DFT results

At the r2SCAN on HSE06 geometries level, a pair made of an O vacancy and F at the O position in monoclinic hafnium oxide (charge 0, spin 1/2, on the O site with 4 Hf at a mean 2.20 Å and the O site with 3 Hf at a mean 2.08 Å, about C1 symmetry, nucleus: Hf with 5 O at 2.09 to 2.22 Å and 1 F at 2.21 Å, with the most spin) shows an atomic spin population (Voronoi partitioning) of 0.330 electrons.